Relaxed structures from a DFT study of these cases:
- N on C's site with added H near the interface of nitrided SiO2 on the polar faces of 4H-SiC
- N on C's site near the interface of nitrided SiO2 on the polar faces of 4H-SiC

They can include metastable forms and reference structures, such as a clean host or a free molecule. Learned potentials proposed many of the starting structures, and made any amorphous part.

A periodic cell (C82H4N14O62Si122, charge +1, net moment 1 μB), relaxed in r2SCAN:
284
Lattice="11.0972 0 0 -0.4268 11.089 0 -0.4669 -0.38 26.8402" pbc="T T T"
C 7.988 0.707 0.543
C 2.028 2.067 0.716
C 3.287 7.295 0.705
C 0.208 7.959 0.7
C 10.131 2.946 0.798
C 6.344 6.522 0.762
N 5.008 1.385 0.924
C 1.217 5.067 0.866
N 8.379 8.794 0.89
N 5.409 9.573 0.868
N 2.452 10.257 0.946
N 10.546 10.978 0.901
N 7.098 3.616 0.974
N 4.196 4.293 0.976
N 9.255 5.833 1.012
Si 9.731 1.143 1.305
Si 6.684 1.91 1.346
Si 5.031 7.86 1.28
Si 1.996 8.56 1.336
Si 10.048 9.298 1.3
Si 7.107 10.015 1.251
Si 1.579 0.332 1.359
Si 3.76 2.596 1.359
Si 0.765 3.34 1.423
Si 8.78 4.144 1.43
Si 5.845 4.784 1.437
Si 2.947 5.522 1.428
Si 8.053 7.085 1.405
Si 4.142 10.765 1.358
Si -0.154 6.259 1.471
C 9.687 1.141 3.213
C 6.715 1.864 3.241
C 4.998 7.78 3.2
C 1.996 8.505 3.235
C 10.129 9.247 3.215
C 7.134 10.035 3.185
C 4.147 10.741 3.249
C 1.581 0.386 3.251
C 3.717 2.599 3.259
C 0.749 3.342 3.293
C 8.836 4.096 3.3
C 5.86 4.835 3.305
C 2.886 5.57 3.298
C -0.115 6.295 3.323
C 7.985 7.065 3.282
Si 8.842 10.494 3.842
Si 6.283 0.148 3.87
Si 3.292 0.877 3.884
Si 0.303 1.613 3.878
Si 8.412 2.361 3.884
Si 5.431 3.096 3.894
Si 2.457 3.836 3.91
Si 10.551 4.569 3.92
Si 7.561 5.336 3.919
Si 4.587 6.07 3.902
Si 1.596 6.794 3.907
Si 9.695 7.546 3.904
Si 6.704 8.305 3.857
Si 3.715 9.013 3.859
Si 0.726 9.747 3.871
C 6.286 0.145 5.775
C 3.297 0.881 5.782
C 0.304 1.617 5.774
C 8.419 2.359 5.782
C 5.438 3.099 5.787
C 2.453 3.842 5.798
C 10.554 4.577 5.804
C 7.563 5.331 5.803
C 4.585 6.07 5.794
C 1.593 6.798 5.802
C 9.695 7.544 5.795
C 6.701 8.288 5.771
C 3.718 9.011 5.772
C 0.733 9.744 5.773
C 8.843 10.486 5.754
Si 1.585 0.382 6.382
Si 9.696 1.117 6.385
Si 6.715 1.867 6.405
Si 3.734 2.608 6.402
Si 0.741 3.343 6.401
Si 8.839 4.091 6.401
Si 5.857 4.829 6.413
Si 2.882 5.57 6.41
Si -0.122 6.311 6.407
Si 7.985 7.056 6.412
Si 5 7.79 6.409
Si 2.014 8.522 6.411
Si 10.124 9.265 6.404
Si 7.136 10.005 6.396
Si 4.152 10.739 6.393
C 1.588 0.381 8.265
C 9.698 1.11 8.271
C 6.717 1.87 8.3
C 3.741 2.613 8.287
C 0.742 3.346 8.291
C 8.836 4.097 8.28
C 5.854 4.827 8.308
C 2.883 5.571 8.299
C -0.124 6.317 8.294
C 7.99 7.05 8.312
C 4.999 7.783 8.311
C 2.015 8.525 8.322
C 10.128 9.265 8.308
C 7.137 10 8.297
C 4.156 10.74 8.292
Si -0.108 -0.098 8.922
Si 7.995 0.635 8.924
Si 5.01 1.377 8.922
Si 2.041 2.091 8.875
Si 10.099 2.843 8.861
Si 7.139 3.6 8.927
Si 4.151 4.335 8.943
Si 1.17 5.101 8.89
Si 9.277 5.811 8.931
Si 6.282 6.55 8.934
Si 3.294 7.287 8.946
Si 0.3 8.029 8.944
Si 8.42 8.777 8.933
Si 5.43 9.504 8.93
Si 2.446 10.266 8.91
C 2.052 2.081 10.743
C 10.089 2.836 10.716
C -0.099 -0.095 10.839
C 7.996 0.635 10.828
C 5.009 1.379 10.824
C 7.144 3.603 10.827
C 1.17 5.105 10.762
C 9.288 5.807 10.845
C 6.285 6.546 10.834
C 8.425 8.779 10.835
C 5.424 9.49 10.837
C 2.448 10.282 10.813
C 4.149 4.339 10.861
C 3.275 7.287 10.883
C 0.302 8.027 10.884
Si 0.733 3.332 11.149
Si 9.714 1.143 11.431
Si 6.713 1.879 11.436
Si 8.868 4.064 11.434
Si 7.999 7.047 11.438
Si 2.01 8.576 11.373
Si 7.131 10.001 11.448
Si 4.165 10.745 11.44
Si 1.596 0.414 11.48
Si 3.715 2.602 11.452
Si 5.87 4.824 11.475
Si 2.839 5.538 11.503
Si -0.101 6.269 11.505
Si 5.001 7.754 11.47
Si 10.123 9.283 11.473
C 0.73 3.301 12.877
N 2.058 8.855 13.171
C 9.728 1.151 13.336
C 6.691 1.88 13.308
C 8.001 7.047 13.307
C 7.122 9.997 13.34
C 3.706 2.577 13.364
C 8.884 4.026 13.359
C 5.903 4.826 13.391
C 4.952 7.712 13.383
C 10.142 9.285 13.391
C 4.168 10.725 13.351
C 1.599 0.43 13.506
C 2.844 5.413 13.451
C -0.153 6.188 13.476
H 1.84 7.848 13.637
Si 0.346 1.82 13.903
Si 8.404 2.338 13.93
Si 2.223 3.655 13.883
Si -0.408 4.323 13.896
Si 7.654 5.316 13.931
Si 3.743 9.022 13.884
Si 6.283 0.166 13.95
Si 3.353 0.88 14.015
Si 5.431 3.12 13.995
Si 9.682 7.551 13.982
Si 6.697 8.255 13.967
Si 8.813 10.536 13.954
Si 4.556 5.945 14.067
Si 0.714 9.795 14.06
Si 1.493 6.304 14.343
C 0.728 3.269 15.204
H 6.682 8.246 15.448
O 3.404 8.725 15.437
O 7.911 5.432 15.55
O 3.653 0.943 15.638
O 8.399 2.175 15.569
O 8.561 10.721 15.586
N 6.311 0.402 15.693
O 4.565 5.686 15.707
N 9.499 7.722 15.69
N 0.779 9.237 15.733
N 5.374 3.1 15.754
N 1.62 6.525 16.05
Si 7.935 0.741 16.207
Si 5.069 1.46 16.305
H 0.716 3.237 16.293
Si 2.122 8.223 16.294
Si 8.925 6.293 16.471
Si 5.004 4.489 16.748
Si -0.597 8.701 16.698
O 10.252 5.374 16.815
Si 0.52 6.121 17.331
O 6.102 5.16 17.744
O 0.028 7.623 17.75
O 7.919 0.859 17.781
O 3.891 3.914 17.821
O 8.147 6.813 17.756
O 2.626 8.337 17.799
O 9.879 9.711 17.784
O 4.912 1.516 17.916
Si 6.821 6.36 18.559
O 1.077 5.552 18.741
O 5.874 7.665 18.711
Si 3.976 2.575 18.753
O 0.204 0.699 18.894
O 2.498 1.954 18.927
O 1.971 10.376 19.228
Si 10.005 10.45 19.222
Si 7.603 0.342 19.276
Si 2.429 8.827 19.324
O 5.966 10.345 19.298
Si 1.694 0.718 19.546
O 8.521 10.692 19.733
Si 5.479 8.851 19.751
O 7.405 5.839 19.962
O 3.887 8.819 20.004
O 7.439 1.686 20.148
Si 0.638 6.364 20.115
O 1.408 7.812 20.083
O 4.588 2.793 20.219
O 10.096 6.252 20.169
O -0.384 9.797 20.564
O 8.899 3.889 20.837
Si 8.768 5.518 20.779
O 6.189 8.474 21.142
O 1.488 0.803 21.162
Si 7.906 2.699 21.336
O 1.159 5.652 21.461
Si 5.101 2.619 21.743
Si 0.216 10.657 21.833
O 6.528 3.381 21.871
O 5.416 1.079 22.161
O 7.595 10.435 22.152
O 8.554 6.09 22.261
O 8.637 1.85 22.509
Si 6.599 9.218 22.502
O 10.526 0.077 22.744
O 3.966 3.145 22.751
O 1.239 9.879 22.822
Si 8.968 0.338 22.998
Si 1.278 5.788 23.06
O 5.312 9.818 23.264
O 7.337 8.162 23.431
Si 5.267 0.242 23.541
Si 7.711 6.607 23.514
O 2.346 6.926 23.468
O 1.811 4.379 23.609
O 6.376 5.707 23.675
O -0.118 6.154 23.767
O 3.704 0.22 23.867
Si 3.179 3.664 24.056
Si 2.023 10.353 24.169
O 8.621 0.014 24.564
O 4.588 7.324 24.725
O 6.132 0.876 24.779
O 4.192 4.68 24.802
Si 5.286 5.863 24.846
O 8.609 6.551 24.838
Si 2.991 7.533 24.811
O 2.571 9.066 24.954
O 1.49 0.131 25.13
O 2.661 2.518 25.073
Si 10.099 6.064 25.121
O -0.051 2.174 25.207
O 8.268 2.369 25.348
Si 7.598 0.869 25.506
O 9.965 4.478 25.469
Si 1.421 1.655 25.68
Si 9.731 2.917 25.819
O 2.516 6.705 26.132
O -0.3 7.157 26.135
O 6.134 5.859 26.216
H 0.794 4.697 26.616

A periodic cell (C82H4N14O62Si122, charge +1, net moment 1 μB), relaxed in r2SCAN:
284
Lattice="11.0972 0 0 -0.4268 11.089 0 -0.4669 -0.38 26.8402" pbc="T T T"
C 7.985 0.701 0.546
C 2.026 2.058 0.715
C 3.286 7.288 0.695
C 0.208 7.948 0.687
C 10.129 2.939 0.797
C 6.341 6.514 0.755
N 5.004 1.377 0.926
C 1.215 5.057 0.866
N 8.374 8.786 0.889
N 5.405 9.566 0.868
N 2.449 10.249 0.944
N 10.543 10.97 0.9
N 7.094 3.606 0.974
N 4.192 4.283 0.975
N 9.25 5.823 1.009
Si 9.728 1.135 1.306
Si 5.027 7.852 1.277
Si 1.993 8.55 1.33
Si 10.046 9.288 1.293
Si 7.103 10.007 1.252
Si 1.576 0.324 1.358
Si 6.68 1.901 1.35
Si 3.756 2.587 1.36
Si 0.763 3.331 1.424
Si 8.776 4.134 1.429
Si 5.841 4.776 1.434
Si 2.944 5.514 1.425
Si 8.048 7.075 1.402
Si 4.138 10.757 1.359
Si -0.159 6.249 1.465
C 9.682 1.133 3.215
C 6.709 1.855 3.245
C 4.993 7.772 3.199
C 1.992 8.496 3.231
C 10.125 9.238 3.211
C 7.128 10.028 3.187
C 1.577 0.377 3.251
C 3.712 2.59 3.261
C 0.745 3.332 3.294
C 8.83 4.087 3.3
C 5.855 4.827 3.304
C 2.881 5.563 3.296
C -0.12 6.286 3.319
C 7.979 7.056 3.28
C 4.141 10.732 3.251
Si 8.836 10.486 3.842
Si 6.275 0.139 3.875
Si 3.286 0.868 3.889
Si 0.299 1.603 3.881
Si 8.406 2.352 3.886
Si 5.425 3.088 3.896
Si 2.453 3.828 3.91
Si 10.546 4.56 3.919
Si 7.556 5.327 3.919
Si 4.583 6.062 3.901
Si 1.59 6.785 3.904
Si 9.689 7.537 3.901
Si 6.698 8.297 3.856
Si 3.71 9.005 3.859
Si 0.721 9.738 3.869
C 6.274 0.137 5.783
C 3.289 0.872 5.789
C 0.299 1.604 5.779
C 8.411 2.35 5.785
C 5.431 3.092 5.79
C 2.446 3.833 5.799
C 10.547 4.568 5.804
C 7.556 5.323 5.804
C 4.58 6.062 5.794
C 1.587 6.789 5.8
C 9.687 7.536 5.793
C 6.694 8.281 5.771
C 3.71 9.003 5.774
C 0.726 9.735 5.774
C 8.834 10.479 5.755
Si 1.581 0.368 6.393
Si 9.688 1.109 6.388
Si 6.705 1.859 6.411
Si 3.726 2.599 6.406
Si 0.734 3.332 6.4
Si 8.832 4.083 6.402
Si 5.851 4.822 6.416
Si 2.876 5.562 6.408
Si -0.13 6.303 6.403
Si 7.977 7.049 6.412
Si 4.994 7.783 6.409
Si 2.007 8.512 6.411
Si 10.115 9.257 6.402
Si 7.127 9.998 6.399
Si 4.139 10.728 6.407
C 1.584 0.363 8.284
C 9.687 1.104 8.275
C 6.704 1.862 8.308
C 3.731 2.603 8.293
C 0.734 3.331 8.287
C 8.826 4.089 8.282
C 5.846 4.821 8.312
C 2.877 5.563 8.297
C -0.134 6.309 8.29
C 7.98 7.045 8.313
C 4.992 7.778 8.311
C 2.005 8.511 8.321
C 10.116 9.261 8.306
C 7.126 9.995 8.301
C 4.137 10.726 8.315
Si -0.12 -0.104 8.928
Si 7.984 0.63 8.93
Si 4.996 1.368 8.935
Si 2.033 2.078 8.884
Si 10.091 2.837 8.864
Si 7.13 3.593 8.933
Si 4.144 4.327 8.944
Si 1.161 5.088 8.875
Si 9.265 5.805 8.929
Si 6.272 6.546 8.939
Si 3.287 7.281 8.942
Si 0.29 8.025 8.936
Si 8.409 8.772 8.934
Si 5.421 9.496 8.94
Si 2.428 10.233 8.949
C 10.083 2.835 10.721
C 1.159 5.083 10.737
C -0.112 -0.093 10.842
C 7.985 0.635 10.834
C 4.99 1.367 10.838
C 2.044 2.064 10.754
C 7.136 3.599 10.835
C 9.269 5.803 10.84
C 6.274 6.545 10.843
C 8.411 8.781 10.836
C 5.414 9.487 10.849
C 4.146 4.329 10.862
C 3.289 7.279 10.867
C 0.269 8.034 10.863
C 2.421 10.22 10.886
Si 0.727 3.323 11.157
Si 9.704 1.146 11.436
Si 6.698 1.875 11.444
Si 8.863 4.065 11.44
Si 7.988 7.05 11.439
Si 1.586 0.395 11.496
Si 3.703 2.601 11.464
Si 5.864 4.823 11.482
Si 2.835 5.54 11.488
Si -0.114 6.274 11.483
Si 4.995 7.756 11.486
Si 1.979 8.484 11.47
Si 10.107 9.291 11.47
Si 7.119 10.003 11.455
Si 4.143 10.729 11.457
H 1.521 6.691 12.21
C 0.735 3.327 12.887
C 9.725 1.171 13.341
C 6.679 1.884 13.317
C 7.987 7.063 13.308
C 7.112 10.009 13.348
C 3.688 2.614 13.38
C 8.9 4.053 13.367
C 5.904 4.835 13.402
C 4.945 7.726 13.415
N 1.978 8.529 13.383
C 10.127 9.308 13.386
C 4.128 10.71 13.354
C 1.601 0.406 13.497
C 2.838 5.501 13.463
C -0.148 6.259 13.482
Si 0.352 1.833 13.909
Si 8.403 2.358 13.938
Si 2.209 3.722 13.912
Si -0.381 4.367 13.923
Si 7.66 5.333 13.937
Si 3.698 8.999 13.927
Si 6.259 0.163 13.96
Si 3.337 0.895 14.021
Si 5.424 3.131 14.004
Si 9.656 7.593 13.975
Si 6.691 8.271 13.981
Si 8.804 10.559 13.956
Si 4.566 5.962 14.079
Si 1.555 6.691 14.117
Si 0.701 9.769 14.085
C 0.732 3.29 15.215
H 6.687 8.258 15.461
O 3.439 8.934 15.521
O 3.643 0.965 15.642
O 8.389 2.188 15.576
O 7.946 5.461 15.551
O 8.557 10.737 15.59
N 6.3 0.409 15.701
O 4.561 5.692 15.716
N 9.489 7.792 15.682
N 5.376 3.109 15.763
N 0.737 9.416 15.799
N 1.635 6.805 15.871
Si 7.924 0.753 16.213
Si 5.06 1.47 16.312
H 0.715 3.26 16.304
Si 2.122 8.439 16.326
Si 8.973 6.332 16.449
O 10.353 5.462 16.706
Si -0.635 8.79 16.706
Si 5.02 4.501 16.755
Si 0.603 6.262 17.198
O 6.136 5.177 17.725
O 0.048 7.708 17.716
O 7.915 0.866 17.787
O 3.919 3.938 17.843
O 8.219 6.792 17.768
O 2.616 8.442 17.832
O 9.78 9.721 17.828
O 4.906 1.523 17.924
Si 6.873 6.358 18.548
O 1.161 5.665 18.612
O 5.945 7.678 18.703
O 0.275 0.675 18.848
Si 3.999 2.598 18.774
O 2.515 2 18.977
Si 10.014 10.486 19.236
Si 7.618 0.385 19.297
O 6.02 10.345 19.333
Si 2.47 8.868 19.379
O 2.066 10.432 19.362
Si 1.721 0.754 19.587
O 8.996 -0.259 19.796
Si 5.534 8.842 19.761
O 7.441 5.816 19.948
Si 0.685 6.378 20.043
O 3.944 8.787 20.016
O 7.419 1.739 20.148
O 10.145 6.218 20.115
O 1.428 7.842 20.087
O 4.635 2.816 20.229
O -0.369 9.815 20.564
Si 8.81 5.523 20.766
O 8.933 3.896 20.871
O 1.427 0.864 21.187
O 6.234 8.447 21.153
Si 7.925 2.713 21.355
O 1.2 5.655 21.397
Si 5.134 2.62 21.754
Si 0.214 10.672 21.842
O 6.554 3.388 21.915
O 5.442 1.074 22.155
O 8.581 6.146 22.227
O 7.592 10.431 22.164
O 8.66 1.838 22.506
Si 6.607 9.208 22.515
O 10.526 0.039 22.78
O 3.986 3.121 22.758
O 1.266 9.896 22.8
Si 8.971 0.327 23.009
Si 1.299 5.782 23.005
O 5.306 9.808 23.254
O 2.353 6.923 23.444
Si 5.278 0.238 23.534
Si 7.732 6.613 23.5
O 7.342 8.167 23.463
O 1.834 4.372 23.553
O 6.399 5.707 23.664
O -0.096 6.129 23.732
O 3.716 0.229 23.864
Si 3.187 3.661 24.044
Si 2.039 10.355 24.16
O 8.62 0.009 24.575
O 4.594 7.318 24.702
O 6.136 0.869 24.778
O 4.203 4.679 24.785
Si 5.3 5.86 24.83
O 8.637 6.532 24.817
Si 2.997 7.524 24.792
O 2.58 9.06 24.936
O 1.505 0.128 25.125
O 2.65 2.532 25.072
Si 10.128 6.05 25.094
O -0.055 2.155 25.206
O 8.267 2.368 25.348
Si 7.598 0.866 25.512
O 9.985 4.467 25.461
Si 1.422 1.65 25.677
Si 9.733 2.909 25.817
O 2.526 6.7 26.119
O -0.285 7.143 26.119
O 6.137 5.859 26.208
H 0.792 4.683 26.616

A periodic cell (C82H4N14O62Si122, charge +1, net moment 1 μB), relaxed in r2SCAN:
284
Lattice="11.0972 0 0 -0.4268 11.089 0 -0.4669 -0.38 26.8402" pbc="T T T"
C 7.985 0.702 0.548
C 2.026 2.059 0.716
C 3.286 7.288 0.696
C 0.208 7.948 0.688
C 10.129 2.94 0.799
C 6.341 6.515 0.757
N 5.005 1.377 0.927
C 1.215 5.058 0.867
N 8.374 8.786 0.891
N 5.405 9.566 0.87
N 2.449 10.25 0.945
N 10.543 10.971 0.901
N 7.094 3.608 0.975
N 4.193 4.284 0.976
N 9.25 5.824 1.01
Si 9.728 1.136 1.308
Si 5.027 7.853 1.279
Si 1.994 8.551 1.331
Si 10.046 9.289 1.294
Si 7.103 10.008 1.253
Si 1.576 0.325 1.359
Si 6.68 1.902 1.351
Si 3.756 2.588 1.361
Si 0.763 3.332 1.425
Si 8.776 4.136 1.43
Si 5.841 4.777 1.436
Si 2.944 5.515 1.426
Si 8.049 7.076 1.404
Si 4.139 10.758 1.36
Si -0.158 6.25 1.466
C 9.683 1.133 3.216
C 6.709 1.857 3.245
C 4.993 7.772 3.2
C 1.992 8.497 3.233
C 10.125 9.239 3.213
C 7.128 10.028 3.188
C 1.577 0.378 3.253
C 3.712 2.591 3.262
C 0.745 3.334 3.296
C 8.831 4.088 3.301
C 5.855 4.828 3.305
C 2.882 5.563 3.298
C -0.12 6.287 3.321
C 7.979 7.057 3.282
C 4.142 10.733 3.252
Si 8.837 10.486 3.843
Si 6.276 0.14 3.876
Si 3.287 0.87 3.889
Si 0.299 1.604 3.883
Si 8.406 2.353 3.887
Si 5.426 3.089 3.897
Si 2.453 3.829 3.912
Si 10.546 4.56 3.921
Si 7.556 5.328 3.92
Si 4.583 6.063 3.904
Si 1.591 6.786 3.906
Si 9.689 7.538 3.903
Si 6.698 8.297 3.858
Si 3.71 9.005 3.86
Si 0.721 9.738 3.871
C 6.276 0.138 5.783
C 3.29 0.873 5.789
C 0.3 1.607 5.78
C 8.411 2.351 5.785
C 5.431 3.093 5.792
C 2.447 3.835 5.802
C 10.548 4.568 5.806
C 7.556 5.324 5.806
C 4.579 6.063 5.797
C 1.587 6.79 5.801
C 9.687 7.536 5.795
C 6.694 8.282 5.774
C 3.711 9.004 5.775
C 0.726 9.736 5.775
C 8.836 10.479 5.756
Si 1.581 0.371 6.391
Si 9.688 1.111 6.387
Si 6.706 1.86 6.412
Si 3.727 2.6 6.408
Si 0.735 3.335 6.405
Si 8.832 4.084 6.404
Si 5.851 4.823 6.418
Si 2.876 5.564 6.413
Si -0.129 6.303 6.406
Si 7.977 7.049 6.413
Si 4.993 7.784 6.414
Si 2.007 8.512 6.412
Si 10.116 9.257 6.404
Si 7.128 9.999 6.401
Si 4.142 10.73 6.404
C 1.585 0.366 8.282
C 9.687 1.108 8.273
C 6.706 1.864 8.309
C 3.732 2.605 8.294
C 0.735 3.337 8.294
C 8.826 4.09 8.283
C 5.847 4.822 8.314
C 2.876 5.565 8.303
C -0.134 6.308 8.292
C 7.979 7.045 8.315
C 4.99 7.779 8.317
C 2.005 8.512 8.322
C 10.119 9.259 8.309
C 7.127 9.996 8.303
C 4.142 10.729 8.311
Si -0.12 -0.102 8.92
Si 7.985 0.631 8.931
Si 4.998 1.37 8.936
Si 2.034 2.081 8.886
Si 10.092 2.84 8.867
Si 7.13 3.594 8.935
Si 4.144 4.328 8.946
Si 1.162 5.093 8.89
Si 9.265 5.805 8.93
Si 6.271 6.546 8.941
Si 0.293 8.022 8.94
Si 8.41 8.772 8.936
Si 5.422 9.497 8.942
Si 2.432 10.236 8.936
Si 3.285 7.282 8.954
C 10.084 2.84 10.723
C -0.126 -0.083 10.827
C 7.985 0.636 10.837
C 4.992 1.371 10.84
C 2.045 2.072 10.755
C 7.137 3.6 10.837
C 1.164 5.104 10.759
C 9.269 5.804 10.841
C 6.271 6.546 10.844
C 8.41 8.778 10.836
C 4.145 4.332 10.864
C 3.272 7.279 10.886
C 0.279 8.006 10.87
C 5.417 9.486 10.851
C 2.448 10.233 10.863
Si 0.729 3.332 11.16
Si 9.701 1.153 11.44
Si 6.7 1.877 11.447
Si 8.863 4.067 11.443
Si 7.986 7.049 11.44
Si 1.586 0.394 11.5
Si 3.703 2.603 11.468
Si 5.863 4.823 11.483
Si 2.842 5.539 11.489
Si -0.124 6.267 11.487
Si 4.99 7.755 11.489
Si 1.977 8.508 11.473
Si 10.112 9.286 11.473
Si 7.122 10.002 11.457
Si 4.156 10.734 11.46
H 0.735 9.82 12.152
C 0.735 3.327 12.889
C 9.725 1.172 13.345
C 6.68 1.883 13.32
C 7.99 7.058 13.309
C 3.689 2.617 13.384
C 8.902 4.056 13.37
C 5.902 4.833 13.402
C 2.826 5.516 13.434
C -0.119 6.271 13.448
C 4.955 7.722 13.418
N 1.996 8.467 13.387
C 10.1 9.303 13.403
C 7.109 10.009 13.35
C 4.123 10.705 13.358
C 1.603 0.425 13.529
Si 0.35 1.845 13.921
Si 8.404 2.361 13.942
Si 2.211 3.733 13.907
Si -0.375 4.381 13.917
Si 7.657 5.331 13.938
Si 3.705 8.984 13.931
Si 6.257 0.161 13.964
Si 3.341 0.899 14.031
Si 5.425 3.13 14.007
Si 9.662 7.578 13.973
Si 6.697 8.268 13.983
Si 8.797 10.562 13.963
Si 4.556 5.958 14.071
Si 1.564 6.69 14.114
Si 0.697 9.761 14.074
C 0.734 3.309 15.216
H 6.695 8.256 15.464
O 3.441 8.933 15.524
O 8.39 2.192 15.58
O 7.943 5.456 15.553
O 8.555 10.741 15.597
N 6.302 0.409 15.704
O 3.648 0.967 15.651
O 4.545 5.682 15.708
N 9.494 7.777 15.681
N 5.38 3.109 15.765
N 0.738 9.403 15.794
N 1.637 6.794 15.866
Si 7.924 0.757 16.217
Si 5.065 1.472 16.318
H 0.719 3.284 16.305
Si 2.122 8.431 16.325
Si 8.973 6.323 16.451
O 10.353 5.451 16.706
Si -0.631 8.779 16.703
Si 5.014 4.5 16.753
Si 0.605 6.251 17.195
O 6.128 5.183 17.721
O 0.053 7.698 17.714
O 7.912 0.872 17.791
O 3.916 3.935 17.842
O 8.222 6.785 17.771
O 2.618 8.43 17.831
O 9.782 9.708 17.827
O 4.914 1.526 17.93
Si 6.872 6.357 18.548
O 1.161 5.656 18.611
O 5.951 7.681 18.703
O 0.279 0.665 18.842
Si 4 2.597 18.776
O 2.518 1.993 18.976
Si 10.016 10.478 19.232
Si 7.619 0.385 19.3
O 6.02 10.346 19.337
Si 2.472 8.86 19.377
O 2.069 10.424 19.361
Si 1.723 0.746 19.583
O 8.999 -0.262 19.792
Si 5.536 8.842 19.762
O 7.438 5.81 19.947
Si 0.685 6.372 20.041
O 3.945 8.781 20.016
O 10.144 6.215 20.114
O 1.43 7.835 20.087
O 7.421 1.736 20.154
O 4.633 2.82 20.231
O -0.369 9.809 20.563
Si 8.809 5.523 20.766
O 8.932 3.896 20.878
O 1.427 0.858 21.183
O 6.235 8.446 21.155
Si 7.925 2.713 21.36
O 1.198 5.65 21.398
Si 5.132 2.621 21.756
Si 0.213 10.668 21.84
O 6.553 3.388 21.919
O 5.438 1.075 22.156
O 8.579 6.152 22.225
O 7.592 10.431 22.164
O 8.66 1.838 22.512
Si 6.607 9.208 22.516
O 10.526 0.038 22.777
O 3.984 3.122 22.759
O 1.265 9.895 22.801
Si 8.972 0.327 23.011
Si 1.297 5.781 23.005
O 5.305 9.809 23.253
O 2.352 6.923 23.445
Si 5.277 0.238 23.535
Si 7.731 6.615 23.501
O 7.341 8.17 23.467
O 1.832 4.373 23.558
O 6.398 5.709 23.665
O -0.098 6.13 23.732
O 3.715 0.228 23.867
Si 3.186 3.662 24.047
Si 2.037 10.355 24.161
O 8.622 0.008 24.576
O 4.593 7.318 24.703
O 6.137 0.868 24.778
O 4.203 4.68 24.787
Si 5.3 5.862 24.831
O 8.636 6.532 24.817
Si 2.995 7.524 24.793
O 2.577 9.059 24.937
O 1.504 0.128 25.126
O 2.65 2.532 25.074
Si 10.128 6.05 25.095
O -0.055 2.155 25.207
O 8.267 2.367 25.35
Si 7.598 0.865 25.513
O 9.986 4.468 25.462
Si 1.422 1.65 25.679
Si 9.734 2.91 25.818
O 2.525 6.7 26.121
O -0.285 7.144 26.12
O 6.137 5.861 26.209
H 0.792 4.684 26.617
